First-principles data

When Si-site Cl at the commensurate MoSi2(110)/TaN(0001) heterointerface, with tetragonal MoSi2 and N-terminated TaN of WC type (interfacial solute density of one atom per 0.71 nm², 4:9 surface cells in coincidence at 0.1°, TaN side strained by 2.8% and 2.5%) is calculated with r²SCAN (remark: this method missed its lab check; an idealized interface, with no sites tried inside the TaN; the fracture surfaces are metastable; the host has moments that may be an artifact), the Rice-Wang change in the work of separation per solute atom (negative if embrittling) (solute on the MoSi2 fracture surface) is -4.44 eV and the change in the work of separation per area (solute on the MoSi2 fracture surface) is -1.00 J/m².